Calculated properties

compound & case & theory & remark & result \\
\hline
Al-terminated Al$_{3}$Ti(110) with one Al atom in the surface plane replaced by Ti & - & RPBE on rescaled rev-vdW-DF2 geometries & the same calculation in rev-vdW-DF2 missed its lab check on pure metals & energy to replace one aluminum atom with titanium using the elemental solids as reservoirs 1.05 eV; seg. energy (ref. like site at depth 5.4 Å, negative favors this site) 0.31 eV \\
Ti in place of one Ni atom 5.2 Å below the ferromagnetic Ni(100) surface & - & BEEF-vdW on rescaled rev-vdW-DF2 geometries & the same calculation in rev-vdW-DF2 missed its lab check on pure metals & energy to replace one nickel atom with titanium, using solid titanium and ferromagnetic solid nickel as reservoirs -1.46 eV \\
Pt-doped stepped Ir(211) (one dopant atom on the Ir site 0.7 Å below the surface) & - & rev-vdW-DF2 & this method missed its lab check on pure metals & energy to replace one iridium atom with platinum using the elemental solids as reservoirs -0.20 eV; seg. energy (ref. like site at depth 4.6 Å, negative favors this site) -0.46 eV \\
Sb substituting for one Si atom 4.2 Å beneath the Ru/Si-terminated (110) surface of CsCl-type RuSi & - & BEEF-vdW on rescaled rev-vdW-DF2 geometries & the same calculation in rev-vdW-DF2 missed its lab check on pure metals & substitutional incorporation energy (Sb source: gaseous SbH$_{3}$ minus 3/2 H$_{2}$, Si sink: crystalline Si) 1.16 eV \\
one S-for-Si substitution 4.5 Å deep in CoSi$_{2}$(111) with Si termination & - & RPBE on rescaled rev-vdW-DF2 geometries & the same calculation in rev-vdW-DF2 missed its lab check on pure metals; the thin clean slab is slightly more stable with its upper planes slid & S_Si defect formation energy with chemical potentials from gas-phase H$_{2}$S minus H$_{2}$ for S and the elemental solid for Si 1.42 eV; seg. energy (ref. like site at depth 6.1 Å, negative favors this site) 0.01 eV \\
Si-terminated NiSi$_{2}$(111) with one Si atom in the surface plane replaced by Ru & Ru displaced from the lattice site after relaxation & BEEF-vdW on rescaled rev-vdW-DF2 geometries & the same calculation in rev-vdW-DF2 missed its lab check on pure metals & energy to replace one silicon atom with ruthenium using the elemental solids as reservoirs -0.11 eV; seg. energy (ref. like site at depth 4.6 Å, negative favors this site) -0.08 eV \\
δ-Ni$_{2}$Si(100) slab in which one Ni atom 3.8 Å below the Ni-terminated surface is replaced by In & lattice parameters b < a < c, In moves off the lattice site on relaxation & rev-vdW-DF2 & this method missed its lab check on pure metals; the clean slab may be magnetic; a host atom moved far off its site & E$_{sub}$ (In from InH$_{3}$(g) − 3/2 H$_{2}$(g), Ni to FM bulk Ni) 0.38 eV \\
Sb in place of one Al atom 2.7 Å below the Al-terminated γ-TiAl(110) surface & indices of the four-atom cell & rev-vdW-DF2 & this method missed its lab check on pure metals & substitutional incorporation energy (Sb source: gaseous SbH$_{3}$ minus 3/2 H$_{2}$, Al sink: crystalline Al) -1.17 eV; seg. energy (ref. like site at depth 5.5 Å, negative favors this site) 0.02 eV \\
C_Ni defect 0.2 Å beneath the Al/Ni-terminated (110) surface of NiAl & C displaced from the lattice site after relaxation & RPBE on rescaled rev-vdW-DF2 geometries & the same calculation in rev-vdW-DF2 missed its lab check on pure metals & E$_{sub}$ (C vs. CH$_{4}$(g) − 2 H$_{2}$(g), Ni vs. FM solid Ni) 4.01 eV; seg. energy (ref. like site at depth 4.2 Å, negative favors this site) -0.91 eV \\
Si-terminated TaSi$_{2}$(10$\bar{1}$2) with one Si atom in the surface plane replaced by C & - & r²SCAN+rVV10 on rescaled rev-vdW-DF2 geometries & the same calculation in rev-vdW-DF2 missed its lab check on pure metals & formation energy of substitutional C at the Si site with respect to CH$_{4}$(g) − 2 H$_{2}$(g) and Si(s) 3.43 eV; seg. energy (ref. like site at depth 4.2 Å, negative favors this site) -1.07 eV \\
chlorine replacing one tantalum atom 3.3 Å below the nitrogen-terminated (10$\bar{1}$1) face of ε-phase TaN & - & RPBE on rescaled rev-vdW-DF2 geometries & the same calculation in rev-vdW-DF2 missed its lab check on pure metals & substitution energy of Cl for Ta (Cl referenced to gas-phase HCl minus ½ H$_{2}$, Ta to solid Ta) 6.58 eV \\
Rh(110) with one Rh atom 5.2 Å below the surface replaced by Ti & - & r²SCAN+rVV10 on rescaled rev-vdW-DF2 geometries & the same calculation in rev-vdW-DF2 missed its lab check on pure metals & energy to replace one rhodium atom with titanium using the elemental solids as reservoirs -2.65 eV \\
N_Si defect 5.0 Å beneath the Ni/Si-terminated (010) surface of NiSi & axes chosen so that b < a < c & BEEF-vdW on rescaled rev-vdW-DF2 geometries & the same calculation in rev-vdW-DF2 missed its lab check on pure metals & substitutional incorporation energy (N source: gaseous NH$_{3}$ minus 3/2 H$_{2}$, Si sink: crystalline Si) 3.70 eV \\
substitutional Ti on the Ru site in amorphous Ru$_{37}$Ta$_{37}$N$_{26}$ & site-averaged & r2SCAN & not checked against measurements; a learned potential made the glass; only 2 sites gave a value & formation energy of the substitutional atom, bulk Ti and Ru references -0.70 eV \\
Zn in place of one Pt atom 1.0 Å below the Si-terminated PtSi(011) surface & axes b < a < c, Zn relaxes off the site & r²SCAN+rVV10 on rescaled rev-vdW-DF2 geometries & the same calculation in rev-vdW-DF2 missed its lab check on pure metals & energy to replace one platinum atom with zinc using the elemental solids as reservoirs 1.57 eV; seg. energy (ref. like site at depth 4.0 Å, negative favors this site) -0.66 eV \\
one Br-for-Si substitution 4.5 Å deep in IrSi(011) with Si termination & axes chosen so that b < a < c & BEEF-vdW on rescaled rev-vdW-DF2 geometries & the same calculation in rev-vdW-DF2 missed its lab check on pure metals; a whole plane shifted sideways, so it may depend on the slab's size & substitution energy of Br for Si (Br referenced to gas-phase HBr minus ½ H$_{2}$, Si to solid Si) 4.12 eV \\
Ir_Sc defect 4.9 Å beneath the Al/Sc-terminated (111) surface of Al$_{3}$Sc & - & r²SCAN+rVV10 on rescaled rev-vdW-DF2 geometries & the same calculation in rev-vdW-DF2 missed its lab check on pure metals & energy to replace one scandium atom with iridium using the elemental solids as reservoirs 1.48 eV \\
tetragonal MoSi$_{2}$(112) slab with one atom of its terminating Si plane replaced by Ru & Ru displaced from the lattice site after relaxation & rev-vdW-DF2 & this method missed its lab check on pure metals & energy to replace one silicon atom with ruthenium using the elemental solids as reservoirs 1.46 eV; seg. energy (ref. like site at depth 4.4 Å, negative favors this site) -1.07 eV \\
substitutional N (Si site, 2.6 Å deep) in Si-terminated RhSi(011) (MnP prototype) & lattice parameters b < a < c, N moves off the lattice site on relaxation & RPBE on rescaled rev-vdW-DF2 geometries & the same calculation in rev-vdW-DF2 missed its lab check on pure metals; a whole plane shifted sideways, so it may depend on the slab's size & substitutional incorporation energy (N source: gaseous NH$_{3}$ minus 3/2 H$_{2}$, Si sink: crystalline Si) 4.93 eV; seg. energy (ref. like site at depth 4.2 Å, negative favors this site) 0.01 eV \\
Sn substituting for one Si atom in the top layer of the Co/Si-terminated CoSi(100) surface & - & RPBE on rescaled rev-vdW-DF2 geometries & the same calculation in rev-vdW-DF2 missed its lab check on pure metals; the clean slab may be magnetic & formation energy of substitutional Sn on the Si site (relative to bulk solid α-Sn and Si) 0.36 eV \\
Mo(111) with one Mo atom 0.7 Å below the surface replaced by Si & - & r²SCAN+rVV10 on rescaled rev-vdW-DF2 geometries & the same calculation in rev-vdW-DF2 missed its lab check on pure metals & energy to replace one molybdenum atom with silicon using the elemental solids as reservoirs -1.28 eV; seg. energy (ref. like site at depth 5.2 Å, negative favors this site) -1.18 eV \\
W(110) with one W atom 4.4 Å below the surface replaced by Cl & - & r²SCAN+rVV10 on rescaled rev-vdW-DF2 geometries & the same calculation in rev-vdW-DF2 missed its lab check on pure metals & substitution energy of Cl for W (Cl referenced to gas-phase HCl minus ½ H$_{2}$, W to solid W) 5.38 eV \\
CoAl(110) slab with one Ag atom substituted at the Al site 2.1 Å below its Al/Co-terminated surface & - & r²SCAN+rVV10 on rescaled rev-vdW-DF2 geometries & the same calculation in rev-vdW-DF2 missed its lab check on pure metals; the slab may have a lower magnetic state & energy to replace one aluminum atom with silver using the elemental solids as reservoirs 3.41 eV; seg. energy (ref. like site at depth 4.1 Å, negative favors this site) 0.11 eV \\
I-doped stepped Ru(10$\bar{1}$5) (one dopant atom on the Ru site 3.9 Å below the surface) & - & BEEF-vdW on rescaled rev-vdW-DF2 geometries & the same calculation in rev-vdW-DF2 missed its lab check on pure metals & substitution energy of I for Ru (I referenced to gas-phase HI minus ½ H$_{2}$, Ru to solid Ru) 3.60 eV \\